DFT results

One impact of a neutral 50 eV Ar atom on GaN(0001), with three Cl for every four top Ga atoms (incident along the normal, aimed at a point 0.1 Å from the highest atom, which is Cl, on a line that passes 0.13 Å from Cl 2.1 Å above the top and 0.40 Å from Ga at the top, slab at 0 K) was studied in PBEsol on r2SCAN geometries (remark: not checked against measurements; one trajectory, not a mean), where its residual energy change ΔE (relaxed slab and departed species at rest minus unperturbed slab and free projectile) equals 3.81 eV.

Within r²SCAN, one impact of a neutral 35 eV Ar atom on Cu(111) surface, bare before 9.1 Cl per nm² were added (incidence 0° from the normal, target 0.1 Å from the centre of the widest open gap between the top atoms, straight path 0.09 Å from Cu located 0.5 Å below the top and 1.39 Å from Cu located 2.5 Å below the top, T_slab = 0 K) (remark: not checked against measurements; the adsorbed layer starts crowded, so much of this may come from its strain's release; collision chains can meet their periodic images in this cell; one trajectory, not a mean) is found to have a residual energy change ΔE (relaxed slab and departed species at rest minus unperturbed slab and free projectile) of 1.79 eV.

Within r²SCAN, one impact of a neutral 25 eV Ar atom on initially bare TiN(100), after adding 8.4 Cl per nm² (incident along the normal, on a line that passes 1.36 Å from Cl 2.2 Å above the top and 1.01 Å from N 0.3 Å below the top, slab at 0 K) (remark: not checked against measurements; one trajectory, not a mean) is found to have a residual energy change ΔE (relaxed slab and departed species at rest minus unperturbed slab and free projectile) of 0.91 eV.